{"compound": "gaseous LaFCl2⁻", "system": "doublet, anion of: dichlorofluorolanthanum", "method": "ωB97X-D3(BJ)", "distance between La and F [angstrom]": 2.177, "central atom–ligand distance d(La–Cl) [angstrom]": 2.683, "Cl-La-Cl bond angle [degrees]": 115, "min ∠Cl-La-F [degrees]": 111, "largest Cl–La–F bond angle [degrees]": 112}
{"compound": "gaseous LaF2⁺", "system": "singlet, cation of: lanthanum difluoride", "method": "ωB97X-D3(BJ)", "central atom–ligand distance d(La–F) [angstrom]": 2.060, "F-La-F bond angle [degrees]": 111}